First-principles data

Q: What does HSE06+rVV10 on r2SCAN+rVV10 geometries give for one Re atom on free-standing monolayer GaS with one S vacancy in the upper face (remark: not checked against measurements; the top is a crossing of two electronic states; a trap on the path costs more to leave; from below, a trap on the path costs more to leave; the highest hop lies on one face, not in the crossing; leaving the opening costs more)?
A: The out-of-plane diffusion barrier across the sheet from the top side, from the landing site is 3.31 eV and the activation energy for passing through the sheet from below, starting from the landing site is 0.54 eV.

Task: estimate the RPBE-D3(0) on r2SCAN+rVV10 geometries result for one S atom on free-standing monolayer h-BN with a single B vacancy whose 3 rim atoms are replaced by O (remark: r2SCAN+rVV10 missed the one such barrier measured; bonds of the sheet break open; the atom probably desorbs more easily than it passes; partly strain, at r2SCAN+rVV10's lattice constant).
Answer: activation energy for crossing the sheet from the site where it lands 2.25 eV

Q: What does r2SCAN+rVV10 give for an isolated H atom on unsupported graphene containing an SW(55-77) defect (remark: r2SCAN+rVV10 missed the one such barrier measured; bonds of the sheet break open; the atom probably desorbs more easily than it passes)?
A: The activation energy for crossing the sheet from the site where it lands is 2.90 eV.

Task: estimate the r2SCAN+rVV10 result for single Cr atom on suspended pristine single-layer 1H-MoS2, 4% biaxial tension applied (remark: not checked against measurements; assumes that the spin changes freely).
Answer: permeation barrier across the sheet, referenced to the landing site 1.77 eV